At the PBE+D4 level, B2 MgAg shows a density of states within about 0.4 eV of the Fermi level of 0.269 states/eV per atom.

According to DFT (r2SCAN), the Al_Fe defect (next to 6 Fe and 5 Ge) in Fe3Ge2 (P-6m2, no. 187) (16.7% Al substitution) has a density of states within about 0.4 eV of the Fermi level of 0.560 states/eV per atom, a spin polarisation near the Fermi level of -38.71 %, a net spin moment of the cell of 9.967 μB and a largest spin moment on one atom of 2.728 μB.

At the DFT (PBE) level, C substituting for N (next to 3 In and 3 Ti) in Ti2InN3 (P-3m1) (1 in 12) shows a density of states within about 0.4 eV of the Fermi level of 0.281 states/eV per atom.

According to DFT (PBEsol), Sc3BIn (R-3m, no. 166) (remark: doubtful) has a density of states within about 0.4 eV of the Fermi level of 0.829 states/eV per atom.

At the DFT-LDA level, Nb3B2 (P4/mbm) shows a density of states within about 0.4 eV of the Fermi level of 0.334 states/eV per atom.

At the DFT (PBEsol) level, As substituting for Sn (next to 2 Si and 2 Sn) in Si4GeSn3 (P2) (16.7% As) shows a density of states within about 0.4 eV of the Fermi level of 0.175 states/eV per atom.

According to DFT-LDA, NbMoN2 (P-6m2, no. 187) has a density of states within about 0.4 eV of the Fermi level of 0.409 states/eV per atom.

At the DFT (PBE) level, the Zr_Nb defect in Ta4NbN5 (P-6m2, no. 187) (1-in-4 replacement) (remark: doubtful) shows a density of states within about 0.4 eV of the Fermi level of 0.133 states/eV per atom.